Calculated properties

Crystal & Case & Method & Remark & Result \\
\hline
Rh(211) slab with a CH$_{3}$O adsorbate layer & A = 1.07 nm² & rev-vdW-DF2 & the surface itself rearranges & average formation energy per adsorbate at a coverage of 10.3 nm⁻², relative to gas-phase CH$_{4}$, H$_{2}$O and H$_{2}$ 1.23 eV \\
an adlayer of acac on Si-terminated NiSi2(111) & 1.54 nm² cell, acac: acetylacetonate & optB88-vdW//rev-vdW-DF2 & not checked against measurements & average formation energy per adsorbate at a coverage of 0.7 nm⁻², relative to gas-phase CH$_{4}$, H$_{2}$O and H$_{2}$ 3.77 eV; average formation energy per adsorbate at a coverage of 1.3 nm⁻², relative to gas-phase CH$_{4}$, H$_{2}$O and H$_{2}$ 3.76 eV; average formation energy per adsorbate at a coverage of 2.0 nm⁻², relative to gas-phase CH$_{4}$, H$_{2}$O and H$_{2}$ 3.74 eV; average formation energy per adsorbate at a coverage of 2.6 nm⁻², relative to gas-phase CH$_{4}$, H$_{2}$O and H$_{2}$ 3.75 eV; average formation energy per adsorbate at a coverage of 4.6 nm⁻², relative to gas-phase CH$_{4}$, H$_{2}$O and H$_{2}$ 4.19 eV; average formation energy per adsorbate at a coverage of 5.2 nm⁻², relative to gas-phase CH$_{4}$, H$_{2}$O and H$_{2}$ 4.46 eV \\
an adlayer of atomic N on Ni/Si-terminated NiSi(111) & 1.16 nm² cell & optB88-vdW//rev-vdW-DF2 & not checked against measurements; the surface itself rearranges; lies above a mixture of thinner and denser layers in rev-vdW-DF2 & average formation energy per adsorbate at a coverage of 8.6 nm⁻², relative to gas-phase N$_{2}$ -0.68 eV; average formation energy per adsorbate at a coverage of 12.1 nm⁻², relative to gas-phase N$_{2}$ -0.59 eV \\
layer of O adatoms on the (111) surface of Al$_{3}$Sc with mixed Al-Sc termination & A = 1.16 nm² & rev-vdW-DF2 & not checked against measurements & average formation energy per adsorbate at a coverage of 0.9 nm⁻², relative to gas-phase O$_{2}$ -4.62 eV; average formation energy per adsorbate at a coverage of 13.8 nm⁻², relative to gas-phase O$_{2}$ -4.79 eV \\
an adlayer of SiF on Si-terminated C49-TiSi2(021) (axes a < c < b) & 1.36 nm² cell & rev-vdW-DF2 & not checked against measurements; at best metastable in rev-vdW-DF2 & average formation energy per adsorbate at a coverage of 13.3 nm⁻², relative to gas-phase HF, SiH$_{4}$ and H$_{2}$ -1.14 eV \\
layer of Cl adatoms on the Al-terminated (110) surface of Al$_{3}$Ti & A = 1.4 nm² & RPBE//rev-vdW-DF2 & not checked against measurements & average formation energy per adsorbate at a coverage of 0.7 nm⁻², relative to gas-phase Cl$_{2}$ -2.04 eV; average formation energy per adsorbate at a coverage of 2.9 nm⁻², relative to gas-phase Cl$_{2}$ -2.03 eV; average formation energy per adsorbate at a coverage of 4.3 nm⁻², relative to gas-phase Cl$_{2}$ -2.03 eV \\
IrSi(011) (Si termination, axes b < a < c) with a CHC adlayer & A = 1.57 nm² & rev-vdW-DF2 & not checked against measurements; the surface itself rearranges & average formation energy per adsorbate with respect to CH$_{4}$ and H$_{2}$ gases, 5.1 adsorbates/nm² 3.53 eV; average formation energy per adsorbate with respect to CH$_{4}$ and H$_{2}$ gases, 7.6 adsorbates/nm² 3.64 eV; average formation energy per adsorbate with respect to CH$_{4}$ and H$_{2}$ gases, 12.1 adsorbates/nm² 4.00 eV \\
atomic Si adsorbed on Si-terminated Mo$_{5}$Si$_{3}$(110) & A = 1.01 nm² & RPBE//rev-vdW-DF2 & not checked against measurements & average formation energy per adsorbate with respect to SiH$_{4}$ and H$_{2}$ gases, 1.0 adsorbates/nm² 0.18 eV; average formation energy per adsorbate with respect to SiH$_{4}$ and H$_{2}$ gases, 4.0 adsorbates/nm² -0.13 eV; average formation energy per adsorbate with respect to SiH$_{4}$ and H$_{2}$ gases, 6.0 adsorbates/nm² -0.12 eV; average formation energy per adsorbate with respect to SiH$_{4}$ and H$_{2}$ gases, 8.0 adsorbates/nm² -0.05 eV; average formation energy per adsorbate with respect to SiH$_{4}$ and H$_{2}$ gases, 11.9 adsorbates/nm² 0.01 eV; average formation energy per adsorbate with respect to SiH$_{4}$ and H$_{2}$ gases, 13.9 adsorbates/nm² 0.06 eV \\
an adlayer of SiH on Mo/Si-terminated tetragonal MoSi2(110) & 1.25 nm² cell & r2SCAN+rVV10//rev-vdW-DF2 & not checked against measurements; at best metastable in rev-vdW-DF2 & average formation energy per adsorbate with respect to SiH$_{4}$ and H$_{2}$ gases, 11.2 adsorbates/nm² -0.54 eV \\
an adlayer of SiH3 on Si-terminated NbSi2(10-12) & 1.53 nm² cell & optB88-vdW//rev-vdW-DF2 & not checked against measurements; the surface itself rearranges; at best metastable in rev-vdW-DF2 & average formation energy per adsorbate with respect to SiH$_{4}$ and H$_{2}$ gases, 8.5 adsorbates/nm² -0.33 eV \\
Mo(110) slab with a C$_{2}$H$_{5}$ adsorbate layer & A = 1.12 nm² & rev-vdW-DF2 & - & average formation energy per adsorbate with respect to CH$_{4}$ and H$_{2}$ gases, 6.2 adsorbates/nm² 0.80 eV; average formation energy per adsorbate with respect to CH$_{4}$ and H$_{2}$ gases, 8.0 adsorbates/nm² 1.11 eV; average formation energy per adsorbate with respect to CH$_{4}$ and H$_{2}$ gases, 8.9 adsorbates/nm² 1.34 eV \\
adlayer of Cp on Ni-terminated δ-Ni2Si(100) (axes b < a < c) & A = 1.05 nm² & rev-vdW-DF2 & not checked against measurements & average formation energy per adsorbate with respect to CH$_{4}$ and H$_{2}$ gases, 1.0 adsorbates/nm² 4.49 eV; average formation energy per adsorbate with respect to CH$_{4}$ and H$_{2}$ gases, 1.9 adsorbates/nm² 4.52 eV; average formation energy per adsorbate with respect to CH$_{4}$ and H$_{2}$ gases, 2.9 adsorbates/nm² 5.01 eV; average formation energy per adsorbate with respect to CH$_{4}$ and H$_{2}$ gases, 3.8 adsorbates/nm² 5.24 eV \\